DFT results

At the r2SCAN level, Al4CuPtRu2 (space group C222) shows a D_calc of 8.650 g/cm3, a nearest-neighbor distance averaged over all atoms of 2.570 Å, an a of 5.156 Å, a length of lattice vector b of 8.152 Å, a unit cell dimension c of 5.194 Å and an average Ru-site bond length (14 nearest neighbors) of 2.783 Å.